1. CdHgIn4Se8 in F-43m: r2SCAN meta-GGA magnetic moment per atom 0.0 μB per atom